Q: What does r²SCAN give for Ba4Mg6F19 (barium magnesium fluoride) (I23)?
A: The plasma frequency is 1.56 eV, the rms Fermi velocity is 3.53 ×10⁵ m/s and the resistivity times mean free path is 72.6 ×10⁻¹⁶ Ω m².